Crystal	Case	Method	Remark	C 1s core-electron binding energy (CEBE) from the adsorbate-free substrate's vacuum level on a scale anchored to one measured line [eV]
α-cristobalite SiO₂(101) surface with 4.9 single silanol groups per nm²	C atom (in a molecule with no bond to the surface; bonded to H and 2 O) of intact adsorbed HCOOH, 0.61 nm⁻² coverage	PBEsol ΔSCF on r2SCAN+rVV10 geometries	its lab check passed, but had no case like this; less sure, as electrons probably drifted into a level that the hole pulls down	295.33